DFT results

| compound | symmetry | system | functional | remark | result |
|---|---|---|---|---|---|
| WMo2C3 | P-6m2 | - | DFT (PBEsol) | - | electronic DOS in a window of about ±0.4 eV centered on the Fermi energy 0.211 states/eV per atom |
| Pt6Ge2Si | P-6 | - | WC | - | electronic DOS in a window of about ±0.4 eV centered on the Fermi energy 0.211 states/eV per atom |
| Ga3AsSb2 | P3m1 | neutral Ga vacancy (next to 4 Sb), 24-atom cell | DFT (PBE) | doubtful | electronic DOS in a window of about ±0.4 eV centered on the Fermi energy 0.313 states/eV per atom |
| iron thiochromite | I4_1/amd | Ti_{Cr} defect, 1 out of 8 | rev-vdW-DF2 | - | electronic DOS in a window of about ±0.4 eV centered on the Fermi energy 0.597 states/eV per atom; DOS spin polarization near EF 59.89 %; M_tot per cell 5.985 μ_B; maximum local spin moment 2.667 μ_B |
| Cu2SeTe | Pmm2 | - | r2SCAN+D3(BJ) | - | electronic DOS in a window of about ±0.4 eV centered on the Fermi energy 0.458 states/eV per atom |
| TaAlCSi | R3m | Ag_{Al} defect, x_Ag = 14.3% | DFT (PBE) | - | electronic DOS in a window of about ±0.4 eV centered on the Fermi energy 0.305 states/eV per atom |
| BaAg2As2 | I4/mmm | neutral Ba vacancy, 25-atom cell | r2SCAN+SOC | - | electronic DOS in a window of about ±0.4 eV centered on the Fermi energy 0.233 states/eV per atom |
| Hf3CN2 | Immm | - | DFT-LDA | - | electronic DOS in a window of about ±0.4 eV centered on the Fermi energy 0.247 states/eV per atom |
| C15b Laves phase MgCu4Sn | - | - | DFT-LDA | - | electronic DOS in a window of about ±0.4 eV centered on the Fermi energy 0.195 states/eV per atom |
| HfTiVN3 | P-3m1 | Zr_{Ti} defect, x_Zr = 25% | DFT-LDA | - | electronic DOS in a window of about ±0.4 eV centered on the Fermi energy 0.526 states/eV per atom |
| CuO | P42/mmc | neutral Cu vacancy, 32-atom cell | DFT (PBE) | - | electronic DOS in a window of about ±0.4 eV centered on the Fermi energy 0.527 states/eV per atom |
| NbMo | Cmm2 | Vac_{Nb}⁰ defect (site 3 of 3), 24-site supercell | DFT (r2SCAN) | - | electronic DOS in a window of about ±0.4 eV centered on the Fermi energy 0.783 states/eV per atom |
| D022 tantalum trialuminide | - | - | DFT (PBEsol) | - | electronic DOS in a window of about ±0.4 eV centered on the Fermi energy 0.189 states/eV per atom |
| Ge2SSe3 | - | neutral Se vacancy (site 3 of 3) in a sheet, 36-atom cell | PBE+D3(BJ) | - | electronic DOS in a window of about ±0.4 eV centered on the Fermi energy 0.222 states/eV per atom |
| HfZrTi4N6 | Pm | - | DFT (PBEsol) | - | electronic DOS in a window of about ±0.4 eV centered on the Fermi energy 0.399 states/eV per atom; alloy formation enthalpy from the P2/m parent compounds ZrTi2N3 and HfTi2N3 -1.123 meV/atom |
| α-titanous chloride | R-3 | Co_{Ti} defect, x_Co = 25% | rev-vdW-DF2 | - | electronic DOS in a window of about ±0.4 eV centered on the Fermi energy 0.641 states/eV per atom; DOS spin polarization near EF 8.53 %; M_tot per cell 4.528 μ_B; maximum local spin moment 2.335 μ_B |
| ε-tungsten hemicarbide | - | C_{i}⁰ defect, 27-site supercell | DFT (r2SCAN) | - | electronic DOS in a window of about ±0.4 eV centered on the Fermi energy 0.541 states/eV per atom |
| C14 zirconium dialuminide | P6_3/mmc | - | SCAN | - | electronic DOS in a window of about ±0.4 eV centered on the Fermi energy 0.326 states/eV per atom |
| Co3NiSiGe | Pm | Pd_{Co} defect (next to 5 Co, 2 Ge, 3 Ni and 3 Si), x_Pd = 16.7% | WC | - | electronic DOS in a window of about ±0.4 eV centered on the Fermi energy 0.822 states/eV per atom; DOS spin polarization near EF -29.37 %; M_tot per cell 2.56 μ_B; maximum local spin moment 0.687 μ_B |
| Hf2ZrC2N | P2/m | - | DFT (PBE) | - | electronic DOS in a window of about ±0.4 eV centered on the Fermi energy 0.188 states/eV per atom |
| TaMoSSe3 | P3m1 | neutral H interstitial, 24-atom cell | DFT-LDA | - | electronic DOS in a window of about ±0.4 eV centered on the Fermi energy 0.271 states/eV per atom |
| LiTi3S6 | P-3m1 | - | optB88-vdW | - | electronic DOS in a window of about ±0.4 eV centered on the Fermi energy 0.357 states/eV per atom |
| Ti3SeS2 | Cm | Sn_{Ti} defect (next to 3 S and 3 Se), 1 out of 18 | DFT (PBEsol) | - | electronic DOS in a window of about ±0.4 eV centered on the Fermi energy 0.393 states/eV per atom |
| Hf2VN3 | P-3m1 | Zr_{Hf} defect (site 1 of 2), x_Zr = 25% | DFT (r2SCAN) | - | electronic DOS in a window of about ±0.4 eV centered on the Fermi energy 0.466 states/eV per atom |
| Ni4AgCuSn2 | R-3m | under +1.6% of biaxial strain in the (0001) plane ({111} on the underlying cubic axes) | DFT (PBE) | - | electronic DOS in a window of about ±0.4 eV centered on the Fermi energy 0.596 states/eV per atom |
| rock-salt yttrium monoantimonide | Fm-3m | Si_{Sb} defect, 1 out of 16 | DFT (PBEsol) | - | electronic DOS in a window of about ±0.4 eV centered on the Fermi energy 0.197 states/eV per atom |
| LiSc2Ga2 | P4/mbm | - | rev-vdW-DF2 | - | electronic DOS in a window of about ±0.4 eV centered on the Fermi energy 0.756 states/eV per atom |
| Hf3TiC4 | Pm-3m | - | DFT (r2SCAN) | - | electronic DOS in a window of about ±0.4 eV centered on the Fermi energy 0.127 states/eV per atom |
| W2Mo2SeTe7 | Pm | Sb_{Te} defect (site 5 of 7), 1 out of 14 | rVV10 | - | electronic DOS in a window of about ±0.4 eV centered on the Fermi energy 0.364 states/eV per atom |
| TiTaSi4 | Amm2 | - | r2SCAN+rVV10 | - | electronic DOS in a window of about ±0.4 eV centered on the Fermi energy 0.386 states/eV per atom |
| rock-salt ZrN | Fm-3m | W substituting for Zr, 1 in 16 | optB88-vdW | doubtful | electronic DOS in a window of about ±0.4 eV centered on the Fermi energy 0.326 states/eV per atom |
| PtAuSn8 | C2 | - | vdW-DF | - | electronic DOS in a window of about ±0.4 eV centered on the Fermi energy 0.408 states/eV per atom |